First-principles data

## orthorhombic niobium oxynitride in Pca21, no. 29
DD-RSH-CAM with spin-orbit coupling results
calculated DD-RSH-CAM minimum direct gap minus fundamental gap: 0.00 eV

## tetragonal As2Pd2Tb in I4/mmm, no. 139
r2SCAN meta-GGA results
mean atomic volume: 18.4 Å^3/atom